First-principles data

Compound	Space group	Case	Method	Remark	Result
Mg4ZnSTe2Se2	P1, #1	-	DFT (LDA)	doubtful: it includes the strain energy of another functional's geometry	formation energy referenced to the P1 phases of Mg4ZnSSe4 and Mg4ZnSTe4 11.54 meV per atom
RuCuPt3Al2	I4mm, #107	-	DFT-PBEsol	-	mean density of states in a window of roughly ±0.4 eV centred on E_F 0.713 states/eV per atom; formation energy referenced to the I4mm phases of RuCu4Al2 and RuPt4Al2 -112.1 meV per atom
CaLaS2	P4/mmm	(110) surface, 11.5 Å film	HISS+SOC	-	vacuum work function 1.66 eV
LaRhPdSbAs	-	(100) surface slab, about 9 Å thick, orientation given in the ordered crystal's axes, with iridium in place of the outermost rhodium	DFT-PBEsol	-	avg. NN distance r_NN 2.635 Å; thickness between the outermost atoms 7.275 Å; shortest interatomic distance between a substituted site and the remainder of the film 2.385 Å
Ti3Cr2N5 (001) surface	Immm, #71	21.9 Å slab	DFT (r2SCAN)	-	vacuum work function 3.38 eV
YSc2RhAl3Si2	Amm2, #38	-	WC	-	mean density of states in a window of roughly ±0.4 eV centred on E_F 0.348 states/eV per atom
VAu3	Pm-3m, #221	-	SevenNet-0 (machine-learned potential)	-	volume 17.3 Å3/atom
Zr6CuTe2 (10-10) surface	P-62m, #189	6.6 Å slab	optPBE-vdW	doubtful: it includes the strain energy of another functional's geometry	surface energy 1.31 J/m²
FeCoPd2P2	P-4m2	Cl substituting for P, 1 in 8	HSE12s	-	mean density of states in a window of roughly ±0.4 eV centred on E_F 0.279 states/eV per atom
Mg2In4AlZnSn4	I222, #23	-	DFT-PBEsol	-	volume 24.3 Å3/atom
NbP2	C2/m	(010) surface, 6.5 Å film	PET-OMat-S (machine-learned potential)	-	surface energy 1.62 J/m²
PoSe	P4/mmm, #123	-	DFT (r2SCAN)	-	compression modulus 50 GPa
FeCoSb4	P2/m, #10	neutral antisite iron on the cobalt sublattice (Fe_Co), 24-site supercell	DFT (r2SCAN)	-	mean density of states in a window of roughly ±0.4 eV centred on E_F 0.361 states/eV per atom; near-E_F spin polarization -40.42 %; total magnetic moment per cell 5.151 μ_B; largest local spin magnetic moment μ_spin 1.687 μ_B
Pd3AgTe (010) surface	P2_1/m, #11	7.1 Å slab	HISS	-	calculated bandgap energy 0.00 eV
SnGe4Si	P1, #1	neutral antisite tin on the germanium sublattice (Sn_Ge) (site 3 of 8), 24-atom simulation cell, with respect to the elemental phases	DFT-PBEsol	-	energy of formation 0.12 eV
Nb2Sn3 (110) surface	Cmce, #64	11.2 Å slab	DFT-PBEsol	-	vacuum work function 4.45 eV
L12 Ni3Sn	-	rhodium substituting for tin (Rh_Sn), 1 in every 8 substituted	hybrid DFT (HSE06)	-	mean density of states in a window of roughly ±0.4 eV centred on E_F 0.592 states/eV per atom
Nb3WAl2C2	P3m1, #156	boron substituting for carbon (B_C) (next to 6 Nb), 1 in every 8 substituted	DFT-PBEsol	-	substitution energy 0.40 eV
CuAgIn4As2Te4	C222	-	PET-OMat-S+D3(BJ) (machine-learned potential)	-	v_t (polycrystal) 1.734 km/s; Debye temperature from elastic constants 185.4 K
CoIrRu16	C2/m	-	DFT (r2SCAN)	-	ΔH_f 0.12 eV/atom
SrMgZnGa2 (100) surface	I-4m2, #119	6.5 Å slab	DFT-PBEsol	-	calculated bandgap energy 0.00 eV
W3P2N	P-62c, #190	-	mBEEF	-	calculated bandgap energy 0.00 eV
Mg3Cd2BeS3Te3	Cm, #8	-	hybrid DFT (HSE06)	-	median of the optical transition energies 6.348 eV
BaCuGa3	I4mm	(100) surface, 8.8 Å film	hybrid DFT (HSE06)	-	calculated bandgap energy 0.00 eV